r2SCAN+D3(BJ) gives ZnGeP2 (R3m) a mean density of states in a window of roughly ±0.4 eV centred on E_F of 0.108 states/eV per atom.
GGA-PBEsol gives MnCu2Ag2ZnAl2 (P4/mmm, no. 123) (2/2 superlattice) a mean density of states in a window of roughly ±0.4 eV centred on E_F of 0.376 states/eV per atom, an electron spin polarization in an energy window around E_F of -23.46 % and a highest spin moment of any atom of 3.371 μ_B.
GGA-PBEsol gives Y4N (C2/c, no. 15) a mean density of states in a window of roughly ±0.4 eV centred on E_F of 1.250 states/eV per atom.
r2SCAN+D3(BJ) predicts that Zr4Ag (I4/mmm, no. 139) has a mean density of states in a window of roughly ±0.4 eV centred on E_F of 0.926 states/eV per atom.
GGA-PBEsol predicts that Mn2Pd4SiGe (Amm2, no. 38) (1/1 superlattice) has a mean density of states in a window of roughly ±0.4 eV centred on E_F of 0.442 states/eV per atom, an electron spin polarization in an energy window around E_F of -23.59 % and a highest spin moment of any atom of 3.799 μ_B.
rev-vdW-DF2 predicts that Pd2B (I4/mcm, no. 140) has a mean density of states in a window of roughly ±0.4 eV centred on E_F of 0.391 states/eV per atom.
r²SCAN gives BaPtSnGe2 (I4mm, no. 107) a mean density of states in a window of roughly ±0.4 eV centred on E_F of 0.353 states/eV per atom.
GGA-PBEsol gives TaW2 (Fd-3m, no. 227) a mean density of states in a window of roughly ±0.4 eV centred on E_F of 0.906 states/eV per atom.
WC gives FeRuN4 (P21212, no. 18) (2/2 superlattice) a mean density of states in a window of roughly ±0.4 eV centred on E_F of 0.739 states/eV per atom.
r2SCAN+D3(BJ) gives Zn2SiGeP4 (Pm) (1 + 1 superlattice) a mean density of states in a window of roughly ±0.4 eV centred on E_F of 0.112 states/eV per atom.
r²SCAN gives Sc2NiRuGa2 (Pmma, no. 51) (2/2 superlattice) a mean density of states in a window of roughly ±0.4 eV centred on E_F of 0.723 states/eV per atom.
GGA-PBEsol gives Ni6MnBi (Fm-3m, no. 225) (1/1 superlattice) a mean density of states in a window of roughly ±0.4 eV centred on E_F of 0.928 states/eV per atom, an electron spin polarization in an energy window around E_F of 6.35 % and a highest spin moment of any atom of 3.446 μ_B.
r2SCAN+D3(BJ) gives Ca2Ga4SnGe (Cmmm, no. 65) a mean density of states in a window of roughly ±0.4 eV centred on E_F of 0.403 states/eV per atom.
GGA-PBEsol gives SrNiCuGe (P63mc, no. 186) a mean density of states in a window of roughly ±0.4 eV centred on E_F of 0.493 states/eV per atom.
DFT-LDA gives ordered Ta0.5Nb0.5Al3 (P4/mmm, no. 123) (1/1 superlattice) a mean density of states in a window of roughly ±0.4 eV centred on E_F of 0.179 states/eV per atom.
MVS predicts that hcp Ag (P63/mmc, no. 194) has a mean density of states in a window of roughly ±0.4 eV centred on E_F of 0.266 states/eV per atom.